free-standing TiO2(110) (α-PbO2-type parent phase, Pbcn, No. 60, thickness of 5 cation layers), bare slab, Miller indices for a 4.5 × 5.5 × 4.9 Å cell by one-shot HSE06 on r2SCAN+rVV10 orbitals and geometries (remark: not checked against measurements; one-shot gaps come out too wide in this compound; the k-mesh can miss a band edge) -> bulk-referenced electron affinity (average of the two surfaces) 3.59 eV
isolated slab with 6 metal-atom layers built from bulk ferroelectric Pca21 ZrO2 in the (100) orientation, top and bottom surfaces each losing 1 O per 26 Å² cell and gaining 2 F per O lost, polar direction c by HSE06 on r2SCAN+rVV10 geometries (remark: not checked against measurements; the k-mesh can miss a band edge) -> bulk-referenced electron affinity (average of the two surfaces) 3.48 eV
isolated slab with 8 metal-atom layers built from bulk ferroelectric Pca21 HfO2 in the (011) orientation, polar c axis, 1 O replaced by N on the positive surface and 1 by F on the negative surface per 37 Å² cell by r2SCAN+rVV10 (remark: not checked against measurements; the k-mesh can miss a band edge) -> electron affinity (EA) based on the bulk conduction band edge, on the face with positive polarisation charge 1.45 eV, electron affinity (EA) based on the bulk conduction band edge, on the face with negative polarisation charge 1.63 eV
a free-standing (001) film of 5 cation layers cut from non-polar orthorhombic (Pbcn) Hf0.5Zr0.5O2, indexed on a 5.0 × 5.7 × 5.2 Å cell, Hf and Zr in alternate planes, bare by HSE06 on r2SCAN+rVV10 geometries (remark: not checked against measurements; the k-mesh can miss a band edge) -> bulk-referenced electron affinity (average of the two surfaces) 2.01 eV